Simulation summary

3C-silicon carbide, Ni atom occupying a Si lattice site, 3C polytype, charge 0, spin 1, about Cs symmetry, nucleus: C with 3 Si at 1.86 to 1.87 Å and 1 Ni at 1.96 Å, 1.96 Å from the atom with the most spin, mean of 2 alike
functional: HSE06 hybrid DFT
A(¹³C) principal value (smallest in magnitude): 14.9 MHz
principal ¹³C hyperfine coupling constant of intermediate magnitude: 19.2 MHz
largest-magnitude principal component of the carbon-13 HFC tensor: 47.6 MHz
core polarisation term of the ¹³C isotropic HFCC: -11.4 MHz